## SnGeSi₄O₁₂ (C222, #21)
optB86b-vdW results
remark: doubtful: it includes the strain energy of another functional's geometry
energy of mixing from GeSi2O6 and SnSi2O6 in the C222 structure: 2.880 meV/atom

## zinc blende GaAs (F-43m, #216), (110) slab, thickness t = 8.2 Å
HSE06@PBE results
electron affinity: 3.66 eV
expt.: electron affinity = 4.07 eV (single crystal, (110) face, photoelectric threshold minus gap)

## CuPt-ordered In₀.₅Ga₀.₅Sb, (11-20) slab, thickness t = 8.9 Å
MACE-MPA-0+D3(BJ) (machine-learned potential) results
surface energy: 0.58 J/m²

## Ta₃Ga₂ (P4/mbm, #127)
revPBE results
density of states within about 0.4 eV of the Fermi level: 0.355 states/eV per atom

## MgZn7O8 (P3m1), neutral Zn vacancy (site 4 of 7), 48-atom cell
PBE results
mean outward shift of the defect site's first shell of neighbours: 0.248 Å
largest shift of a host atom: 0.252 Å

## ZnSc₂Se₄ spinel
PBEsol results
volume: 23.1 Å³ per atom

## CaIn2P2 (P63/mmc), (11-20) surface, 8.0 Å film
PW91 results
ionization potential: 3.96 eV

## RuCuAl4 (I422), Ni substituting for Cu, 1 in 4
LDA results
remark: doubtful: it includes the strain energy of another functional's geometry
substitution energy: -0.85 eV

## ZrNF (P21/c)
HSE06@PBE results
calculated smallest direct gap: 4.023 eV

## orthorhombic Sr2Si (Pnma), (010) surface, 10.3 Å film
PBE+D3(BJ) results
ionization potential: 1.88 eV

## phenacite-type Ge₃N₄, neutral germanium-site vacancy, supercell size: 28 atoms
PBEsol results
mean outward shift of the defect site's first shell of neighbours: 0.013 Å
largest shift of a host atom: 0.279 Å

## Cs2SnBr2I4 (Imm2)
PBEsol results
remark: doubtful: the gap is so narrow that the bands may be inverted
hole mass (harmonic mean over directions): 0.647 m_e

## MgInAlO4 (R3m), (11-20) surface, 8.2 Å film
PBE results
ionization potential: 5.61 eV

## L21 Co₂FeAl, neutral iron-site vacancy, 32-atom simulation cell, with respect to the elemental phases
MACE-MPA-0 (machine-learned potential) results
defect formation energy: 1.95 eV

## chalcopyrite ZnGeAs₂, (110) slab, thickness t = 6.1 Å
PET-OMat-S (machine-learned potential) results
surface energy: 0.57 J/m²

## Pd, (110)-oriented film, ca. 8 Å thick, outermost palladium exchanged for silver
optB88-vdW results
work function: 4.72 eV

## LiBiS₂ (R-3m, #166)
PBE results
mean electronic relative permittivity: 9.576
long-wavelength refractive index (mean over directions): 3.095

## HfZr₂N₃ (C2/m, #12), (100) slab, thickness t = 20.6 Å
PBE results
mean distance to the nearest neighbour: 2.234 Å
distance between the film's outermost nuclei: 18.44 Å
shortest distance between two atoms: 2.130 Å

## Hf2TiC3 (Cmmm), (010) surface, 20.3 Å film
r²SCAN+rVV10 results
remark: doubtful: it includes the strain energy of another functional's geometry
surface energy: 2.10 J/m²

## Pt₂CoNi₅ (Immm, #71)
EAM (force field) results
bulk modulus: 204 GPa

## NaTl-type LiZn (Fd-3m, #227), (111) slab, thickness t = 3.6 Å
r2SCAN results
remark: doubtful: it includes the strain energy of another functional's geometry
surface energy: 0.58 J/m²

## ordered Ga₀.₅Al₀.₅Sb (R3m, #160), (11-20) slab, thickness t = 6.5 Å
PBEsol results
work function: 4.82 eV

## IrNiSi₂ (Pmn2₁, #31), (100) slab, thickness t = 7.0 Å
RPBE results
remark: doubtful: it includes the strain energy of another functional's geometry
surface energy: 1.84 J/m²

## ordered NiGe₀.₅Si₀.₅ (Pmc2₁, #26), (010) slab, thickness t = 16.8 Å
LDA results
surface energy: 2.40 J/m²

## CdBeSeTe (P3m1, #156), substitutional iodine on the selenium site, 1 out of 9
PBE results
lattice constant a: 4.176 Å
lattice constant c: 7.043 Å
mean distance from the doped site to its nearest neighbour: 2.484 Å
change in volume per atom: 2.119 %

## PdPtS₂, (100)-oriented film, ~9 Å thick ({101} of the parent tetragonal lattice), outermost S replaced by Se
PBE results
ionization potential: 5.20 eV

## CdI2-type SnSe₂, 2D slab, 3 layers thick
HSE06@PBE results
calculated smallest direct gap: 1.505 eV
expt.: bulk SnSe2 (CdI2 type, P-3m1): smallest direct gap = 1.97 eV (single crystal, 77 K, allowed direct transitions, optical absorption edge)

## CoCuTe₄ (P2₁/c, #14)
PBE results
remark: doubtful: it includes the strain energy of another functional's geometry
energy of formation: -0.09 eV per atom

## PtCuTe₂ (P4/mmm, #123)
PBE results
calculated band gap: 0.00 eV

## Ge₂Si (Pm, #6), substitutional gallium on the silicon site (site 2 of 4), 1 out of 8
rVV10 results
remark: doubtful: it includes the strain energy of another functional's geometry
substitution energy: 0.14 eV

## Mg₅Au (R32, #155), neutral gold antisite on the magnesium site (next to 3 Au and 9 Mg), supercell size: 24 atoms
LDA results
density of states within about 0.4 eV of the Fermi level: 0.351 states/eV per atom

## TaMoS₂Se₂ (R3m, #160), substitutional chlorine on the selenium site (next to 3 Mo), 1 out of 8
rev-vdW-DF2 results
substitution energy: 0.20 eV